Computed values

pristine (110) surface of rutile SnO2, ordered monolayer of the carboxylic acid C7HF5O2 (R-COOH → RCOO* + H*, R = pentafluorophenyl, H* on a surface anion) / r2SCAN+rVV10 on rev-vdW-DF2 geometries (remark: not checked against measurements; sensitive to the slab's thickness; a small difference, which magnifies errors) / reaction energy per additional molecule as coverage goes from 1.86 to 2.33 nm⁻² (negative if favourable): -2.9 eV / reaction energy per additional molecule as coverage goes from 2.33 to 3.11 nm⁻² (negative if favourable): -2.6 eV
silicon adatom on magnesium (0001) / transition-state theory on r2SCAN+rVV10 (remark: this method missed its lab check on barriers; only a scale, as the barrier is under 3 kT) / hop frequency per pathway in the easiest direction at 250 °C: 3.2e+11 s⁻¹ / hop frequency per pathway in the easiest direction at 400 °C: 6e+11 s⁻¹
reaction Ni(Me-amd)2* → Ni(Me-amd)* + Me-amd* on Al/Ni-terminated NiAl(110) precovered with 2.4 Me-amd per nm², 1.64 nm² cell, Me-amd: N,N'-dimethylacetamidinate / rev-vdW-DF2 (remark: the barrier may be far too high, as the path may not begin at the reactant's lowest pose; the saddle has no imaginary mode on a rigid slab) / breaking Ni-N bond distance at the TS: 2.34 Å / transition-state net Bader charge of the adsorbate: -1.69 e / ZPE correction to the forward barrier: -0.03 eV
decomposition of surface-bound Ir(CH2CHCH2)(CO)3 to surface-bound Ir(CH2CHCH)(CO)3 and H on Ir(211) with 2.2 coadsorbed CH2CHCH2 per nm², 1.82 nm² cell / optB88-vdW//rev-vdW-DF2 (remark: the same calculation in rev-vdW-DF2 missed its lab check on clean surfaces' barriers) / apparent activation energy relative to the gas-phase reactant: -2.75 eV
freestanding (111)-oriented cubic fluorite CeO2 (Fm-3m) film 6 cation layers thick, 1×2 cell, bare / r2SCAN+rVV10 (remark: not checked against measurements; the k-mesh can miss a band edge) / IP (average of both sides): 6.62 eV / mean of the top- and bottom-surface EAs: 4.48 eV / calculated band gap E_g (counting any surface states): 2.1 eV
amorphous multicomponent oxide with In, Ga and Zn cations in a mole ratio of 5:1:3, Zn atom (bonded to 5 O; 2.85 Å from the defect) at interstitial H (charge -1; as a hydroxyl; nearest metals Zn at 2.5 Å, Zn at 2.8 Å, In at 2.8 Å, In at 2.8 Å and Zn at 2.8 Å) / LAK on r2SCAN geometries (remark: such values missed their lab check; a learned potential made the glass; it may ionize in a larger cell; metals trap two of the electrons, and in HSE06 such forms are almost never as stable as charge +1; includes a lasting rearrangement of the glass) / C_Q(⁶⁷Zn): 18.0 MHz
bare α-Al2O3(1-102) slab, etch step *OH + *OH → *O + H2O(g) (H2O forming from OH and a neighbouring OH; once the site has reacted with 2 HF), 1.22 nm² cell / transition-state theory on RPBE//r2SCAN+rVV10 (remark: not checked against measurements; the initial surface may have a lower form; the products lie above the transition state) / log₁₀[k(25 °C)/s⁻¹] for the barrier-crossing step: -7.7 / log₁₀[k(250 °C)/s⁻¹] for the barrier-crossing step: 1.5 / log₁₀[k(600 °C)/s⁻¹] for the barrier-crossing step: 6.4
4H-silicon carbide (space group P6_3mc), carbon–magnesium complex (C(Si)–Mg(Si)), on the quasi-cubic site of Si and the quasi-cubic site of Si, net spin 1 μB at charge -1 and 0 μB at charge -2 / HISS + one-dimensional multiphonon theory with HSE06 coupling (remark: from an extrapolated curve; other routes probably dominate; such values missed their lab check badly, and real capture can be far faster) / direct nonradiative multiphonon hole capture cross section at T = 300 K, initial charge state -2: 6e-19 cm²
bare anatase TiO2(001), etch step PF3(g) → F (on 1 Ti) + PF2 (on 1 O and 1 Ti) (PF3 breaking its P-F bond), 1.28 nm² cell / r2SCAN+rVV10 (remark: other bonds change too; the saddle covers only a later part of the step; the surface is metastable, as it has a lower form) / fluorine-phosphorus distance in the transition-state geometry, for the bond that breaks: 1.94 Å / lower-bound estimate of the imaginary harmonic frequency at the transition state: 82 1/cm
α-cristobalite SiO2(101) with 4.9 single silanols per nm², gain peak (mostly the bend of OH bonded to Si and Sn) in the infrared difference spectrum (after less before, reacting groups only, field normal to the surface, 20 cm-1 line width) of the step Sn-O-H* + HfCl4 → Sn-O-HfCl3* + HCl (earlier: SnCl4 binds at O-H and loses Cl as HCl, then H2O replaces the grafted group's Cl with OH, releasing HCl (three times)), 1.6 nm² cell / r2SCAN+rVV10 (remark: such values missed their lab check in r2SCAN+rVV10; the product may have lower forms) / harmonic frequency: 1138 1/cm
gas-phase abstraction Ru(C2H5)Cp(CO)2 + Cl → Ru(CH3CH)Cp(CO)2 + HCl / ωB97M-V//ωB97X-D3(BJ) (remark: this method missed its lab check on transition metals' reaction enthalpies) / heat of reaction ΔH at 298 K: -27.2 kJ/mol / ΔG_r at 1 bar and 100 °C: -40.4 kJ/mol / ΔG_r at 1 bar and 200 °C: -43.9 kJ/mol / ΔG_r at 1 bar and 300 °C: -47.4 kJ/mol / ΔG_r at 1 bar and 400 °C: -50.9 kJ/mol
rutile germania, aluminum–nitrogen complex (Al(Ge)–N(O)), charge +1, spin 1/2, about C1 symmetry, nucleus: Al with 5 O at 1.76 to 1.97 Å and 1 N at 1.89 Å, part of the defect, 1.89 Å from the atom with the most spin / r2SCAN on HSE06 geometries (remark: this charge is never the stable one; the isotropic part lacks core polarization) / a_iso(²⁷Al): -14.7 MHz / axial part b of the aluminum-27 hyperfine interaction (A∥ = A_iso + 2b): 1.73 MHz
cubic BAs (space group F-43m), C on As's site next to interstitial H, charge 0, atom: As with 4 B at 2.04 to 2.08 Å, 2.7 Å from the defect / PBEsol ΔSCF on r2SCAN geometries (remark: such values missed their lab check; one k-point can split like atoms by about 0.3 eV) / change in arsenic 3d binding energy from its perfect-crystal value: 0.12 eV
interstitial O near the interface of HfO2/SiO2 on Si(110), 1.1 Å into the amorphous SiO2 from interface 1, the upper (110) face of Si against SiO2, bonded to 2 Si at charge 0, bonded to 2 Si at charge -2 / DFT-HSE06 (remark: one site in one model; a metastable level; its rebonding leaves an atom further out short of a bond; this method missed its lab check) / -1/-2 trap level above the silicon valence band edge: 0.51 eV / CTL (-1/-2) depth below the Si CBM: 0.62 eV / E(-1/-2) − E_V, with E_V of amorphous SiO2: 4.08 eV / conduction band minimum of amorphous SiO2 minus the (-1/-2) charge transition level: 3.39 eV / E(-1/-2) − E_V, with E_V of amorphous HfO2: 3.36 eV / conduction band minimum of amorphous HfO2 minus the (-1/-2) charge transition level: 2.20 eV
bromellite (beryllia), boron–fluorine complex (B(Be)–F(O)), charge -2, atom: Be with 2 O at 1.65 to 1.67 Å, 1 F at 1.73 Å and 1 B at 1.90 Å, 1.7 Å from the defect / PBEsol ΔSCF on r2SCAN geometries (remark: such values missed their lab check, which had only other elements) / change in beryllium 1s binding energy from its perfect-crystal value: -1.95 eV
amorphous Si3N4 with 4.3 F and 4.3 NH per nm², etch step (*N)2(*NH)SiF + F2(g) → (*N)2SiF2···*NHF (F2 adding across the Si-N back bond (to *NH)), at the Si that starts bonded to F at 1.59, N at 1.69, N at 1.80 and N at 1.84 Å, 1.16 nm² cell / HSE06-D3(BJ)//r2SCAN+rVV10 (remark: not checked against measurements; its edge-sharing tetrahedra may be unusually reactive; one patch of a glass that a learned potential made; one site of one small amorphous model; other bonds change too; the surface is metastable, as it has a lower form) / ΔE (separated reactants → product): -4.85 eV